Calculated properties

We ran PBEsol on BiCuO4 [Cmmm, orthorhombic] ((001)-plane biaxial strain: -0.5%) (remark: without LO-TO splitting) and found that its top zone-centre optical mode is 598 cm^-1.

We ran HSE06 on Pd2Cu3In [P-62m, hexagonal] (remark: doubtful: it includes the strain energy of another functional's geometry) and found that its E_f is -0.29 eV atom⁻¹.